Q: What does DFT-r2SCAN give for Ca2PdZn2P3 in P63/mmc?
A: The absorptive part of the interband relative permittivity at 3 eV is 13 and the absorptive part of the interband relative permittivity at 5 eV is 9.7.

Q: What does DFT-r2SCAN give for Sr₆Sc₂Al₄O₁₅ in C2, monoclinic?
A: The energy spacing of the two uppermost valence bands is 0.00 eV.